Calculated properties

Task: estimate the r2SCAN result for Cs₂NaInH₆ (space group Fm3̄m).
Answer: electronic permittivity by r2SCAN 3.62

Q: What does r²SCAN+rVV10 give for Mn₂RhPd (space group I4/mmm)?
A: The largest atomic moment is 4.00 μB, the magnetisation is 0.00 T, the size of the spin polarisation at Fermi level is 0.0 % and the lead of parallel spins over the best other order is -5.2 meV per magnetic atom.

Q: What does r²SCAN+rVV10 give for Cs₂RbAlBr₆ (space group I4/m)?
A: The density is 3.93 g/cm³ and the cohesive energy is 3.24 eV/atom.

Q: What does r²SCAN+U+rVV10 give for RbCrF4 (space group P4/mbm)?
A: The largest atomic moment is 2.36 μB, the magnetisation is 0.00 T and the lead of parallel spins over the best other order is -8 meV per magnetic atom.